First-principles data

compound  symmetry  system  theory  remark  shortest interatomic distance to Fe at the core in charge state +1 [Å]  Löwdin charge on Fe at the dislocation core in charge state +1 [e]  Hirshfeld magnetic moment of Fe at the dislocation core in charge state +1 [μ_B]  core-centre distance of the minimum-energy site, charge +1 [Å]  ΔV/V (Voronoi) of its most favorable site in the clean core (q = +1) [%]
Si (elemental silicon)  Fd-3m  Fe_i at the Lomer dislocation, Burgers vector 1/2⟨110⟩, line along ⟨110⟩, glide plane (001), core structure: 5/7 ring, one defect per 15.4 Å of line  DFT (r2SCAN)  the crystal between the cell's cores is strongly sheared  2.34  0.72  2.30  4.2  -8.2